With DFT (r2SCAN), we obtain for a (150) slab of ZnBaOS (Cmcm) a surface energy of 0.6 J/m². Calculations on a (013) slab of MoPt2-type Pt$_2$V (Immm) with DFT (r2SCAN) yield a surface energy of 2.1 J/m². With DFT (r2SCAN), we obtain for a (100) slab of Cu$_4$Al intermetallic (P2$_1$3) a surface energy of 1.8 J/m². Calculations on a (0001) slab of iron gallium silicide Fe$_{12}$GaSi$_3$ (R-3m) with DFT (r2SCAN) yield a surface energy of 2.2 J/m². With r2SCAN+rVV10, we obtain for the (0001) surface of Bi4Se3S3 (R3m) a surface energy of 0.1 J/m². With DFT (r2SCAN), we obtain for a (30-1) slab of yttrium scandium oxide YSc$_3$O$_6$ (P2$_1$/m) a surface energy of 1.2 J/m². Calculations on a (100) slab of Heusler GaTiFe$_2$ with DFT (r2SCAN) yield a surface energy of 1.9 J/m². Calculations on a (112) slab of LaGa$_2$Al$_2$ intermetallic (I4/mmm) with DFT (r2SCAN) yield a surface energy of 0.8 J/m². Calculations on a (30-31) slab of NaBaHg$_6$ intermetallic (P-6m2) with DFT (r2SCAN) yield a surface energy of 0.3 J/m². With DFT (r2SCAN), we obtain for a (105) slab of silver cadmium aluminum telluride AgCdAlTe$_3$ (I-42d) (remark: perhaps lowered by a distortion) a surface energy of 0.3 J/m². Calculations on a (401) slab of Fe$_8$Co$_2$Ga intermetallic (C2/m) with DFT (r2SCAN) yield a surface energy of 2.4 J/m². With DFT (r2SCAN), we obtain for a (011) slab of zirconium gallium nitride Zr$_3$GaN (Cmcm) a surface energy of 1.9 J/m².